r2SCAN meta-GGA run on CdBi2GeO6 in P2_1/c, monoclinic finished: volume per atom = 15 Å³ per atom
r2SCAN meta-GGA run on V4Y3SrO16 in P-4m2, tetragonal finished: calculated band gap = 0.0 eV
r2SCAN meta-GGA run on AlPtTb in Pnma, orthorhombic finished: bare Drude plasma energy = 3.53 eV, lowest unscreened intraband plasma energy over electric-field directions = 2.82 eV, lowest plasmon frequency = 15.17 eV, quasi-static Q_LSPR (−ε1/ε2) at 633 nm = 0.22, total solar absorptance of an opaque surface = 41 %, fraction of daylight transmitted by a 10-nm-thick film = 31 %
r²SCAN+U run on PdCuAg2F6 in P2_1/c, monoclinic finished: calculated band gap = 1.7 eV